HSE06 predicts that monoclinic Cu2CdSnTe3S (space group Cm) (remark: doubtful: it includes the strain energy of another functional's geometry) has an enthalpy of mixing ΔH_mix from the I-42m end members Cu2CdSnTe4 and Cu2CdSnS4 of 20.77 meV/atom.